Calculated properties

We ran DFT (r2SCAN) on a Ga atom (neighbours O at 1.81, 1.86, 1.92 and 1.97 Å; nearest metal Ga at 2.85 Å; 3.72 Å from the defect) at an O vacancy (charge +2; the missing O was bonded to 2 In and 1 Ga; nearest metals Ga at 2.0 Å, In at 2.3 Å, In at 2.5 Å, Ga at 2.7 Å and In at 3.0 Å) in a-In-Ga-O (cation ratio In:Ga = 2:1) (remark: such values missed their lab check; a learned potential made the glass) and found that its NQCC C_Q for Ga-71 is -25.7 MHz and its EFG asymmetry parameter η is 0.79.

When Al on Ga's site next to interstitial O in β-Ga2O3 [C2/m] (charge +1, at a 6-fold site of Ga and a 3-fold site of O, C1 symmetry, local vibrational mode: the only one, mainly a stretch of O-O) is calculated with RPBE at r2SCAN's lattice (remark: its lab check passed, but had no case like this), the harmonic wavenumber is 1109 cm⁻¹.

We ran transition-state theory with Eckart tunneling on CCSD(T)//ωB97X-D3(BJ) on the reaction of Al(CH3)3 with PH3 to form Al(CH3)2(PH2) and CH4 in the gas phase (remark: the same calculation in ωB97M-V missed its lab check on rates) and found that its log10 k_HPL at 100 °C (k in cm³/molecule/s) is -26.3, its log10 k_HPL at 200 °C (k in cm³/molecule/s) is -23.6, its log10 k_HPL at 300 °C (k in cm³/molecule/s) is -21.8 and its log10 k_HPL at 400 °C (k in cm³/molecule/s) is -20.4.

We ran DD-r2SCAN on Al on Ge's site next to N on Ge's site in diamond-cubic Ge [Fd-3m] (net spin 1 μB at charge -1 and 0 μB at charge -2) (remark: one charge is never the lowest (negative U); the carrier changes its orbital on the way; such barriers missed their lab check, and real ones can be far lower) and found that its height of the crossing point above the initial-state minimum in the configuration coordinate diagram, electron capture at q = -1 is 0.00 eV, its ΔE_b for e⁻ capture (Marcus), initial charge state -1 is 0.01 eV and its non-radiative hole-capture barrier by Marcus theory, starting from charge state -2 is 0.04 eV.

We ran hybrid DFT (HSE06) on a Hf vacancy defect adjacent to Ta substituting for Hf in HZO [Pc] (atomically ordered alloy, global-minimum geometry for each charge state q) (remark: not checked against measurements) and found that its change in defect formation energy at -1.5% volumetric strain under hydrostatic deformation, charge state -1, Fermi level at the VBM is -12 meV, its change in defect formation energy at +1.5% volumetric strain under hydrostatic deformation, charge state -1, Fermi level at the VBM is -6 meV, its change in defect formation energy at -2% biaxial strain in the (001) plane for charge state -1, with the Fermi level at the VBM is -303 meV, its change in defect formation energy at +2% biaxial strain in the (001) plane for charge state -1, with the Fermi level at the VBM is 102 meV, its formation energy change ΔE_form at the VBM for defect charge -1 (uniaxial stress ∥ [100], -1% strain) is -91 meV and its formation energy change ΔE_form at the VBM for defect charge -1 (uniaxial stress ∥ [100], +1% strain) is 74 meV.

We ran r2SCAN+rVV10 on perovskite SrHfO3 with 2 Bi for Sr and 1 Sr vacancy in 8 formula units (lowest arrangement found, stress-free, space group Pm) (remark: not checked against measurements) and found that its theoretical energy band gap is 4.08 eV.

We ran DD-PBE0 on HSE06 geometries on a N interstitial adjacent to Zr substituting for Al in wurtzite aluminum nitride (charge -1, spin 1/2, about C1 symmetry, nucleus: Al with 4 N at 1.78 to 1.92 Å, 1.78 Å from the atom with the most spin) (remark: this charge is never the stable one) and found that its ²⁷Al quadrupolar coupling constant is 9.77 MHz and its spin density integrated over the atom's Voronoi cell is 0.010 electrons.

When the reaction Zn-O + H2O → Zn-OH + H-O of one molecule with one Zn-O bond in amorphous ZnSnO3 (at one 2.06 Å bond picked as typical, with the attacked Zn bonded to 4 O, and the leaving O to 3 Zn and 1 Sn at angles of 86°, 109° and 118° to the bond) is calculated with r2SCAN+rVV10 (remark: a learned potential made the glass; other bonds change too), the ΔZPE of the pre-reaction complex (vs. free molecule + bare glass) is 0.09 eV, the change in zero-point energy from the isolated gas molecule and empty glass to the transition state is 0.10 eV and the change in zero-point energy on reaction (from the free molecule and the empty glass) is 0.13 eV.

We ran HSE06 ΔSCF on r2SCAN+rVV10 geometries on a C atom (in C5H9N2, which has no bond to the surface; bonded to H, C and N; one of 2 alike) of reacted 1,3-dimethylimidazol-2-ylidene (turned into C5H9N2 (with H from the slab, with no bond to the surface)) on amorphous SiO2 with 2.1 OSiMe3 and 2.1 OH per nm² (coverage 0.69 per nm²) (remark: not checked against measurements; one small patch, and a learned potential made the glass; the surface is metastable, as it has a lower form; other products may be lower) and found that its core-level C 1s binding-energy shift (relative to C bonded to H, C and N in gaseous IMe) is 0.93 eV.

We ran RPBE//rev-vdW-DF2 on bond scission in MoCl5* yielding MoCl4* + Cl* on Si-terminated Mo3Si(110) after adsorption of an additional 8.9 Si atoms nm⁻² (simulation cell of 1.35 nm² in the surface plane) (remark: it may split as it lands; further bonds break past the saddle) and found that its E_TS − E_IS, with the adsorbed reactant as initial state is 0.56 eV.

We ran optB88-vdW on rev-vdW-DF2 geometries on an ordered monolayer of the thiol C2H6S (R-SH → RS* + H*, R = ethyl, H* on a surface anion) on bare ZnO(10-10) in the wurtzite structure (2.98 molecules/nm², 1 per cell) (remark: not checked against measurements) and found that its ΔE_rxn per molecule (vs uncoated surface + gas, negative if favourable) is -2.13 eV.

We ran HSE06-D3(BJ)//r2SCAN+rVV10 on the reaction N-GaMe2* + NH2 → N-GaMe(NH2)* + Me (ligand's substitution by a radical; following N-H* + GaMe3 → N-GaMe2* + CH4; the grafted Ga is bonded to one N and one NH2 of the surface) on GaN(10-10), with one NH2 on each top Ga and one H on each top N (0.99 nm² cell) (remark: not checked against measurements) and found that its adsorption energy before reaction (negative if bound) is -0.20 eV, its reaction energy from separated reactants to separated products is -0.82 eV, its reaction energy ΔE, separated reactants → adsorbed products (before desorption) is -1.06 eV and its E_des of the gaseous product is 0.24 eV.

We ran ωB97X-D3(BJ) on gaseous Ni(Me-amd)2 (name: bis(N,N'-dimethylacetamidinato)nickel) and found that its net Hirshfeld charge on the Ni atom is 0.18 e and its Hirshfeld charge on each N,N'-dimethylacetamidinato ligand is -0.09 e.

When Li on Te's site in α-TeO2 [P41212] is calculated with r2SCAN with HSE06 band edges, the ZPL (e⁻ capture at q = -1) is 2.44 eV, the Franck-Condon shift d_FC for capture of an electron by a center of charge -1 is 1.60 eV, the mean phonon energy E_ph for capture of an electron by the -1 charge state is 55 meV, the lower bound on the Huang–Rhys factor S for electron capture in charge state -1 is 29.3, the classical barrier for nonradiative electron capture in the -1 charge state is 0.11 eV and the full width at half maximum of the emission band at room temperature for electron capture at charge -1 is 0.79 eV.

When an isolated Ti adatom on Ni(111) under 1.5% biaxial compressive strain is calculated with r2SCAN+rVV10 (remark: not checked against measurements), the ΔE_hop, easy direction is 0.097 eV.

When the Sn–O bond-breaking reaction of H3PO4 with the Sn(CH3)(OH)2-OSn(OH)2CH3 cluster (Sn-oxo photoresist model) in water (3 additional explicit waters, etchant concentration 1 mol/L, via initial coordination of the entering group to the metal) is calculated with r2SCAN-D4/SMD//B3LYP-D4 (remark: this method missed its lab check; the change with temperature is unreliable; a deeper minimum may come first, from which it would be higher; rough, as its top isn't a saddle; the metal has fewer neighbors than in many solids, so may react far more easily than its film; the metal may hold too few waters; ωB97M-V's barriers on metals are below measured ones; forms with a further bridge, which can be much lower, were left out), the log10 of the per-bond transition state theory rate in s⁻¹ at 80 °C in 1 M etchant is 8.3 and the log10 of the per-bond transition state theory rate in s⁻¹ at 160 °C in 1 M etchant is 9.3.

We ran rev-vdW-DF2 on CH3CH(CH3)OH(a) → CH3CH(CH2)OH(a) + H(a) on the Mo(110) surface with a preadsorbed iodine density of 5.3 atoms/nm² (simulation cell of 1.12 nm² in the surface plane) (remark: this method missed its lab check on clean surfaces' barriers; the barrier may be too high, as the path starts above the reactants' lowest state) and found that its E_TS − E_IS, with the adsorbed reactant as initial state is 1.13 eV, its TS energy vs. gas-phase reactant is 0.41 eV and its TS energy shift, covered minus clean surface, gas-referenced is 0.75 eV.

When the aqueous reaction in which H2O2 oxidizes SiH2(OH)-H at its Si–H bond (3 additional explicit waters, etchant concentration 1 mol L⁻¹, via a stepwise oxidation mechanism, not the lowest route located) is calculated with ωB97M-V/SMD//B3LYP-D4 (remark: this method missed its lab check; probably too high, as this functional overestimates saddles with a long O-O bond), the Gibbs energy of activation at 25 °C taken as the largest increase from the reactants or any preceding minimum is 132.3 kJ/mol.

We ran DFT (r2SCAN) on Sn migration by the interstitial mechanism in Ti2AlN [P63/mmc] and found that its Sn magnetic moment at the saddle point is 0 μB, its transition-state relaxation volume is 19.1 Å³, its d_min(Sn-Al) at the TS is 2.51 Å and its d_min(Sn-Ti) at the TS is 2.64 Å.

We ran r2SCAN+rVV10 on rev-vdW-DF2 geometries on an ordered monolayer of the amine C18H39N (R-NH2 → RNH2*, R = octadecyl) on clean Pt(111) (5 molecules/nm², 1 per cell) (remark: not checked against measurements) and found that its ΔE_rxn per molecule (vs uncoated surface + gas, negative if favourable) is -2.48 eV and its surface work function prior to functionalisation is 5.84 eV.

When interstitial Y in amorphous Zr41Si11N48 (atom relaxed after insertion at the largest voids, unweighted mean over sites) is calculated with DFT (r2SCAN) (remark: this method missed its lab check; a learned potential made the glass; other atoms move most in some hops; single hops understate the barrier to diffusion), the minimum single-hop barrier is 1.80 eV.

We ran HISS on interstitial H in amorphous In-Mg oxide (In:Mg = 5:1) (remark: a learned potential made the glass; not checked against measurements; leaves out levels buried in the valence band; some of its traps are shallow in r2SCAN, and may ionise in a larger cell) and found that its σ over sites of the occupied KS defect-level energy (q = -1, OH beside two trapped electrons) is 0.49 eV.

We ran RPBE//rev-vdW-DF2 on Al(CH3)3 adsorbed on Al/Sc-terminated Al3Sc(111) precovered with 3.0 (Cp) per nm² (2.03 nm² cell) (remark: the same calculation in rev-vdW-DF2 missed its lab check on clean surfaces; the surface itself rearranges; may include a further rebuilding of the surface) and found that its binding energy to the surface (negative if bound) is 0.19 eV.

When O_i in a-In-Ga-Zn-O (In:Ga:Zn = 2:3:1) (site hosting a peroxide anion at net defect charge 0, cation–O distances 2.09 Å (Ga), 2.26 and 2.42 Å (both In) for one atom, 2.18 and 2.28 Å (both In) for the other) is calculated with hybrid DFT (HSE06) (remark: a learned potential made the glass; not checked against measurements, and a related check on crystals missed; a single hole may be bound too weakly; one site in one model; includes a lasting rearrangement of the glass; a lower form of another sort isn't counted), the effective correlation energy U_eff is -0.96 eV.

We ran DFT (LDA) on monolayer CuLaP2S6 in the CuInP2S6 structure (relaxed from a polar start, dipole down) (remark: not checked against measurements; another form is lower than the polar one) and found that its valence band maximum with respect to the top-surface vacuum level is -6.298 eV and its vacuum-aligned CBM (top-side vacuum reference) is -4.330 eV.

When one impact of a neutral 50 eV Ar atom on β-Si3N4(0001) with 6.0 NH2 and 6.0 NH per nm² (incident along the normal, aimed at a point 0.1 Å from the highest Si atom, on a line that passes 0.52 Å from H 0.9 Å above the top and 0.98 Å from N at the top, slab at 0 K) is calculated with r2SCAN molecular dynamics (remark: one trajectory, not a mean), the end-of-run kinetic energy of the non-escaping atoms at t = 292 fs is 10.76 eV, the final ΔE_pot (t = 292 fs) is 15.81 eV and the total energy absorbed by the damping that represents the bulk at the final time of 292 fs is 20.84 eV.

When the second intermediate for Si-N bond breaking in wet etching of silicon nitride by aqueous OH⁻ (cluster model SiF3-NHSiH3) (2 further explicit waters, etchant at 1 mol/L, associative path; at this point: adduct) is calculated with ωB97M-V/SMD//B3LYP-D4, the Si-N WBO (bond to leaving group) is 0.41, the IAO charge on the central Si atom is 1.99 e, the IAO partial charge of the leaving nitrogen atom is -0.97 e and the Wiberg bond index of the newly formed Si–O bond is 0.83.

We ran DFT (r2SCAN) on a Zn atom (neighbours O at 1.87, 1.91 and 2.03 Å; nearest metal Zn at 3.13 Å; 2.4 Å from the defect) at interstitial H (charge +1; as a hydroxyl; nearest metals Zn at 2.4 Å, In at 2.6 Å, Zn at 2.8 Å, Ga at 3.2 Å and Ga at 3.4 Å) in amorphous In-Ga-Zn oxide (In:Ga:Zn = 3:2:1) (remark: not checked against measurements; a learned potential made the glass; without the cell's charged background, about 0.2 eV higher per unit of positive charge; with the core hole its sign may differ) and found that its ΔE_B(Zn 1s, initial state) with respect to the pristine-film Zn average is 0.72 eV and its Zn 1s BE shift (initial state only, same atom, defective minus pristine) is 0.51 eV.

We ran DD-PBE0 + transition-state theory with r2SCAN prefactors on interstitial N2 in amorphous In-Ga-O (In:Ga = 1:1) (void-adjacent site average) (remark: a learned potential made the glass; not checked against measurements; a lower hop is often missed; one hop doesn't show how mobile it is) and found that its decimal logarithm of the lowest-barrier N2 hopping rate per second at 100 °C, charge 0 is -15.6, its decimal logarithm of the lowest-barrier N2 hopping rate per second at 250 °C, charge 0 is -7.6 and its decimal logarithm of the lowest-barrier N2 hopping rate per second at 400 °C, charge 0 is -3.1.

When an O atom (bonded to 2 Ga and 1 Zn at 1.84 to 2.01 Å) in amorphous In-Ga-Zn oxide (In:Ga:Zn = 1:1:2) (defect-free, quenched sample 7) is calculated with DFT (r2SCAN) (remark: such values missed their lab check; a learned potential made the glass), the ¹⁷O NMR quadrupolar coupling parameter C_Q is 5.37 MHz and the EFG asymmetry parameter η is 0.48.

We ran DFT-PBEsol on platinum at the coincidence-lattice interface of molybdenum (110) with the oxygen-terminated (0001) face of α-quartz SiO2 (areal solute density 1/1.19 nm⁻², commensurate 17:6 surface cells, θ = 4.7°, ε(SiO2) = -0.9%, -4.3%) (remark: not checked against measurements; an idealized interface, with no sites tried inside the SiO2; the partner has distorted) and found that its solute segregation energy to the lowest-energy site from a substitutional site in bulk Mo (negative if bound) is -1.36 eV.

When the reaction P-O + CH3OH → P-OCH3 + H-O of one molecule with one P-O bond in amorphous Si28B6P4O75 (BPSG, 3 B : 2 P : 14 Si) (avg. over 3 typical bond sites) is calculated with rev-vdW-DF2 on r2SCAN+rVV10 geometries (remark: the same calculation in r2SCAN+rVV10 missed its lab check on reaction energies; the glass is a bond-switching model), the product-state energy with the free molecule plus empty glass as the zero of energy (negative = more stable) is 0.11 eV.